Simulation summary

We ran r2SCAN + SOC on Cu2ZnSnTe2Se2 (space group Fmm2) (remark: The undoped crystal's own electrons and holes change the coefficient by 10 μV/K or more up to 10²⁰ per cm³ at 300 K, up to 10²⁰ at 600 K and up to 10²¹ at 900 K, and the second set's often at heavier doping and lower temperature too. Those values hang on the overlap, and on giving electrons and holes the same relaxation time. r2SCAN can close a real gap. HSE06 gives these bands a gap of 0.19 eV) and found that its intrinsic Seebeck coefficient along the c axis at 300 K is 25 μV/K, its intrinsic Seebeck coefficient along the c axis at 600 K is 23 μV/K and its intrinsic Seebeck coefficient along the c axis at 900 K is 22 μV/K. We ran r2SCAN on ferroelectric lithium tantalate (space group #161) and found that its average linear thermal expansion coefficient at 100 K is 3.5 ppm/K, its average linear thermal expansion coefficient at 200 K is 8.9 ppm/K, its average linear thermal expansion coefficient at 300 K is 11.3 ppm/K, its average linear thermal expansion coefficient at 400 K is 12.5 ppm/K, its average linear thermal expansion coefficient at 500 K is 13.1 ppm/K and its average linear thermal expansion coefficient at 700 K is 13.7 ppm/K. When LiTaO3 (R3c) is measured, the linear thermal expansion coefficient is 4.1 10⁻⁶/K (single crystal, along c). We ran r2SCAN on Na2Mg(SeO4)2·2H2O (space group P-1) and found that its largest ω_LO among the polar modes is 3490 cm-1. When LaSc₃S₆ (space group #11) is calculated with HSE06 + SOC, the ratio of electrical conductivity to relaxation time along the highest-conductivity axis at 900 K without doping is 0.00071 ×10¹⁸ per Ω m s, the undoped σ/τ along the second-best conducting axis at 900 K is 0.00067 ×10¹⁸ per Ω m s and the undoped conductivity-to-relaxation-time ratio in the third most conductive principal direction at 900 K is 0.00033 ×10¹⁸ per Ω m s. When GeNb₂O₆ (space group #9) (at T = 600 K) is calculated with r2SCAN, the κ_ph is 2.6 W/m-K, the lattice thermal conductivity without isotope scattering is 2.6 W/m-K, the κ_ph with boundary scattering for 100 nm grains is 2.2 W/m-K, the phononic thermal diffusivity is 0.85 mm²/s, the ρc_v is 3.01 MJ/(m³ K) and the heat-capacity-weighted mean anharmonic linewidth relative to frequency (%) is 5.8. We ran r2SCAN on Zr₃C₂N (space group #164) and found that its Drude plasma energy is 5.2 eV, its rms Fermi velocity √⟨v_F²⟩ is 0.88 ×10⁶ m/s, its electron–phonon coupling-weighted log-average phonon energy ħω_log is 41 meV, its Allen–Dynes root-mean-square phonon frequency ω_2 is 50 meV, its λ⟨ω²⟩ is 790 meV² and its phonon energy at 50% of the integrated e-ph coupling strength λ is 50 meV. We ran HSE06 + SOC on InGaS2 (space group I4/mcm) and found that its undoped Seebeck coefficient α at 300 K (scattering rate ∝ DOS) is -107 μV/K, its undoped Seebeck coefficient α at 600 K (scattering rate ∝ DOS) is -98 μV/K and its undoped Seebeck coefficient α at 900 K (scattering rate ∝ DOS) is -91 μV/K. When CaNi₃(P₂O₇)₂ (space group #14) is calculated with r2SCAN+U, the constant-volume specific heat capacity at 298 K is 0.635 J/(g K).